Calculated properties

* TaNbFeOsSb₂ in Pmm2: r2SCAN meta-GGA total magnetic moment per atom 0.0 μB/atom
* In₃S₄ in C2/m, spin-orbit: if heavy: r²SCAN with the coupling to phonons linear specific heat coefficient γel (r2SCAN, incl. any SOC correction) 4.45 mJ/(mol K²)
* W₆O₁₅N in P2/m: r2SCAN meta-GGA photon-energy span of the optically clear window above the lowest-lying plasmon mode 1.04 eV, bandwidth of hyperbolic dispersion 0.43 eV, CIELAB chroma 35, L* value 51, a* 28, b* (yellowness/blueness) 20
* Bi2HfO4S in P21/c: r²SCAN+rVV10 shear modulus 39 GPa, E-modulus 106 GPa
* Ho6ReO12 in R-3: r2SCAN meta-GGA (remark: 4f moments left out; the magnetic order is undecided) maximum magnetic moment on an individual atom 0.46 μB, volume magnetization μ0M 0.05 T, energy by which FM order is favored over the best competing order 0.0 meV per magnetic atom
* YScTi2B8 in P6/mmm: r2SCAN meta-GGA calculated VBM–CBM gap 0.0 eV
* Re₂OsAl₂ in I4/mmm: Meep, on r²SCAN dense L/S contrast of the mask 94.5 %, mask's best-focus shift between two pitches 7.0 nm
* Sr₄Dy₄AgCu₂AuTe₆Se₆ in Pm: HSE06 hybrid DFT (remark: 4f levels left out) calculated min. direct gap 1.12 eV
* Zn₄Si₈O₁₇(BO₃)₂(011) in P1: r2SCAN meta-GGA (remark: may be polar) surface formation energy 1.1 J/m²
* Ta₅W₄B₂ in Cmmm: r2SCAN meta-GGA formation energy from the elements -0.4 eV per atom
* NaBaTiTaO₆ in R3m: G0W0 from r²SCAN, before the exciton calculated QP gap Eg (G₀W₀, no e–h interaction) 3.88 eV
* Mg₃N in R-3c: GGA-PBEsol total magnetic moment per atom 0.0 μB/atom
* CoO₂(110) in Pbcn: r2SCAN meta-GGA surface formation energy 1.2 J/m²
* ordered Mg₀.₇₅Zn₀.₂₅Sb in P2₁, temperature: 300, bands: hse06, carriers: electrons, doping: 19: AMSET without the carriers' screening of phonons (r²SCAN's bands fitted to HSE06's, with spin-orbit coupling) n-type carrier mobility at 300 K computed with AMSET 272 cm2/V·s, electron mobility μe at 300 K along the second-highest-mobility axis (AMSET) 297 cm2/V·s, Fröhlich scattering fraction for electrons in the impurity-free crystal at 300 K 97 %, 1/τ_POP (electrons, pure crystal, 300 K) 20.8 per ps, μn from AMSET at 300 K and 10¹⁹ electrons/cm³ 197 cm2/V·s, electrical conductivity at an electron concentration of 10¹⁹ cm⁻³ and 300 K (AMSET) 315 S/cm
* Zr₃N₂(10-10) in R-3c: r2SCAN meta-GGA surface formation energy 2.3 J/m²
* Dy4PbSb3 in Pm-3m, (100) surface: r2SCAN meta-GGA surface formation energy 0.7 J/m²